orthorhombic Au4InSn2Sb (Pmm2) was studied in r2SCAN, where its density of states N(E) averaged over approximately E_F ± 0.4 eV equals 0.405 states/eV per atom.

NbV3O8 (C2/m) was studied in r2SCAN, where its density of states N(E) averaged over approximately E_F ± 0.4 eV equals 0.291 states/eV per atom, its spin polarization P close to the Fermi level equals 81.14 % and its maximum local spin moment equals 2.094 μB.

Within r²SCAN+SOC, Pb_{Zr} in hexagonal Zr2GaN (P63/mmc) (sublattice concentration 1/16) is found to have a density of states N(E) averaged over approximately E_F ± 0.4 eV of 0.381 states/eV per atom.

monoclinic SrLaY2Co (P2/m) was studied in HSE06, where its density of states N(E) averaged over approximately E_F ± 0.4 eV equals 0.892 states/eV per atom.

tetragonal CdCoO2 (P4/mmm) was studied in MVS, where its density of states N(E) averaged over approximately E_F ± 0.4 eV equals 0.570 states/eV per atom, its spin polarization P close to the Fermi level equals -97.18 % and its maximum local spin moment equals 2.746 μB.

Within r2SCAN, Zn substituting for Cu (next to 8 Al and 4 Cu) in AgCu2Al4 (I4mm) (1 in 10) is found to have a density of states N(E) averaged over approximately E_F ± 0.4 eV of 0.327 states/eV per atom.

Mo substituting for Ti (site 2 of 2) in D024 TiPd3 (P63/mmc) (1 in 12) was studied in r2SCAN, where its density of states N(E) averaged over approximately E_F ± 0.4 eV equals 0.582 states/eV per atom.

Within PBEsol, Pb_{Ti} (site 1 of 3) in rhombohedral HfTi3Cr3N7 (R3m) (doped with 16.7% lead) is found to have a density of states N(E) averaged over approximately E_F ± 0.4 eV of 0.408 states/eV per atom, a spin polarization P close to the Fermi level of 5.86 %, a net μ_spin per cell of 12.05 μB and a maximum local spin moment of 2.147 μB.

Within r2SCAN, Co2Ni5Ir (I4/mmm) is found to have a density of states N(E) averaged over approximately E_F ± 0.4 eV of 0.960 states/eV per atom, a spin polarization P close to the Fermi level of -63.10 % and a maximum local spin moment of 2.051 μB.

Within r2SCAN, V_{Au}^0 (site 4 of 4) in monoclinic Au8In3 (C2/m) (33-atom supercell) is found to have a density of states N(E) averaged over approximately E_F ± 0.4 eV of 0.302 states/eV per atom.

Within HSE06, triclinic Ba5SrZn6Ga2 (P1) (mid pair) is found to have a density of states N(E) averaged over approximately E_F ± 0.4 eV of 0.692 states/eV per atom.

Within PBEsol, orthorhombic BaSrPt2Pb6 (Amm2) is found to have a density of states N(E) averaged over approximately E_F ± 0.4 eV of 0.389 states/eV per atom.

Within r2SCAN, Ag substituting for Cu (site 1 of 2) in RhCu3 (I4/mmm) (1 in 24) is found to have a density of states N(E) averaged over approximately E_F ± 0.4 eV of 0.808 states/eV per atom.

Within r2SCAN, V_{Si}^0 in tetragonal Au6Si (P4/mmm) (28-atom supercell) is found to have a density of states N(E) averaged over approximately E_F ± 0.4 eV of 0.285 states/eV per atom.

W_{i}^0 in trigonal Ta2NbWC2 (P3m1) (24-atom supercell) was studied in PBEsol, where its density of states N(E) averaged over approximately E_F ± 0.4 eV equals 0.416 states/eV per atom.

monoclinic HfTi3N4 (C2/m) was studied in r2SCAN, where its density of states N(E) averaged over approximately E_F ± 0.4 eV equals 0.406 states/eV per atom.

tetragonal Ca2RuIr3Si4 (P-4m2) was studied in BEEF-vdW, where its density of states N(E) averaged over approximately E_F ± 0.4 eV equals 0.457 states/eV per atom.

body-centered cubic wolfram was studied in PBEsol, where its density of states N(E) averaged over approximately E_F ± 0.4 eV equals 0.492 states/eV per atom.

Within HSE06, Mn_{Pt} in Cr3Si-type Nb3Pt (sublattice concentration 1/8) is found to have a density of states N(E) averaged over approximately E_F ± 0.4 eV of 0.731 states/eV per atom.

Within r2SCAN, Zn_{In} in orthorhombic Mg3Au2In (Pmc21) (sublattice concentration 1/4) is found to have a density of states N(E) averaged over approximately E_F ± 0.4 eV of 0.283 states/eV per atom.

Within r2SCAN, a two-dimensional (2D) nanosheet of TaWS2Se2 is found to have a density of states N(E) averaged over approximately E_F ± 0.4 eV of 0.422 states/eV per atom.

Li_{Fe} in orthorhombic FeB (iron monoboride) (Cmcm) (sublattice concentration 1/12) was studied in PBEsol, where its density of states N(E) averaged over approximately E_F ± 0.4 eV equals 0.667 states/eV per atom, its spin polarization P close to the Fermi level equals -42.64 %, its net μ_spin per cell equals 10.16 μB and its maximum local spin moment equals 1.271 μB.

Within HSE06, V_{Zn}^0 (next to 12 Zn) in cubic RhZn7 (Fm-3m) (32-atom supercell) is found to have a density of states N(E) averaged over approximately E_F ± 0.4 eV of 0.294 states/eV per atom.

Within r²SCAN+SOC, Y3NiIn3Si2 (P31m) is found to have a density of states N(E) averaged over approximately E_F ± 0.4 eV of 0.458 states/eV per atom.

A neutral Si-on-Ga antisite in PtGaSi (F-43m) (48-atom cell) was studied in HSE06 (remark: doubtful), where its density of states N(E) averaged over approximately E_F ± 0.4 eV equals 0.325 states/eV per atom.

Within PBEsol, Al_{Ni} in rhombohedral Ba3CaNi (R-3m) (sublattice concentration 1/7) is found to have a density of states N(E) averaged over approximately E_F ± 0.4 eV of 1.042 states/eV per atom.

Within r2SCAN, W_{Mo}^0 (next to 2 Mo, 4 Ta and 2 W) in orthorhombic TaWMo2 (Imm2) (36-atom supercell) is found to have a density of states N(E) averaged over approximately E_F ± 0.4 eV of 0.433 states/eV per atom.

HfPt9Sn2 (P4/mmm) was studied in BEEF-vdW, where its density of states N(E) averaged over approximately E_F ± 0.4 eV equals 0.320 states/eV per atom.

rhombohedral ZrNb4VN6 (R3) was studied in PBEsol, where its density of states N(E) averaged over approximately E_F ± 0.4 eV equals 0.330 states/eV per atom.

Sr_{Sn}^0 (site 2 of 3) in tetragonal Sr2MgGa3Sn4 (P-4m2) (30-atom supercell) was studied in r²SCAN+SOC, where its density of states N(E) averaged over approximately E_F ± 0.4 eV equals 0.332 states/eV per atom.

Within LDA, a neutral Mg vacancy (next to 12 Mg) in Mg14CuAl (P-6m2) (48-atom cell) is found to have a density of states N(E) averaged over approximately E_F ± 0.4 eV of 0.321 states/eV per atom.

rhombohedral Sb4Se3 (R-3m) was studied in r2SCAN, where its density of states N(E) averaged over approximately E_F ± 0.4 eV equals 0.100 states/eV per atom.